According to SG4, Pd4Ag2AlGa in Pmmm, No. 47 (SL with (m, n) = (1, 1)) has a density of states within about 0.4 eV of the Fermi energy of 0.298 states/eV per atom.
According to TM, AuB2 in P6/mmm, No. 191 has a density of states within about 0.4 eV of the Fermi energy of 0.328 states/eV per atom.